| Crystal | Symmetry | Theory | Remark | Magnetic moment [μB per atom] |
|---|---|---|---|---|
| H3O6ScW | P63 | r²SCAN+rVV10 | - | 0.0 |
| Hg2MgO2 | R-3m | DFT (r2SCAN) | - | 0.0 |
| N8Ta2Ti5 | R-3m | DFT (r2SCAN) | - | 0.0 |
| S7Sc2Si2 | C2 | DFT (r2SCAN) | - | 0.0 |
| O6Rh3Tl | P-1 | DFT (r2SCAN) | the magnetic order is undecided | 0.0 |
| CsCuO12U2V2 | Pc | DFT (r2SCAN) | - | 0.0 |
| CaGa15Sb15Te | R3m | r²SCAN+rVV10 | - | 0.0 |
| Ba5I2O9Ru2 | P63/mmc | DFT (r2SCAN) | - | 0.0 |
| In4SbAsP2 | C2 | r²SCAN+rVV10 | - | 0.0 |
| GeO6Zr2 | C2/c | DFT-PBEsol | - | 0.0 |
| AsGeNb | P4/nmm | DFT (r2SCAN) | - | 0.0 |
| Tm6AgTe2 | P-62m | DFT (r2SCAN) | 4f moments left out | 0.0 |
| FeNi2O6Ta | R3 | hybrid DFT (HSE06) | - | 0.1 |
| Ga2KNaO12Ti4 | P21/m | r²SCAN+rVV10 | - | 0.0 |
| Mg3Sc6Se2Te14Zr2 | R3m | r²SCAN+rVV10 | - | 0.0 |
| Ba2Ge2C3 | C2/m | DFT-PBEsol | - | 0.0 |
| Se3Sn2Te | R-3m | r²SCAN+rVV10 | - | 0.0 |
| Ge2P6Sn5Zn3 | I-43m | DFT (r2SCAN) | - | 0.0 |
| Be3AsN | Pm-3m | DFT (r2SCAN) | - | 0.0 |
| NaZr2CS2 | P-3m1 | DFT (r2SCAN) | - | 0.0 |
| Hf7SnO16 | P1 | DFT (r2SCAN) | - | 0.0 |
| B15Co16 | Cm | DFT (r2SCAN) | the magnetic order is undecided | 0.0 |
| LaN3Zr2 | Immm | DFT (r2SCAN) | - | 0.0 |
| aluminum phosphide | P63cm | DFT (r2SCAN) | - | 0.0 |
| Bi2CaO6 | P-31m | hybrid DFT (HSE06) | - | 0.0 |
| AsSSc2 | P63/mmc | DFT (r2SCAN) | - | 0.0 |
| Co5O12Te3 | P3 | r²SCAN+U+rVV10 | the magnetic order is undecided | 0.1 |
| BCdInO4 | Pnma | DFT (r2SCAN) | - | 0.0 |
| HfLaO7SrTa | Imma | DFT (r2SCAN) | - | 0.0 |
| AlGa4N5 | I-4 | r²SCAN+rVV10 | - | 0.0 |
| BiCs2GaGeSe3 | P-1 | DFT-PBEsol | - | 0.0 |
| Ca3CdO4 | Cmmm | DFT (r2SCAN) | - | 0.0 |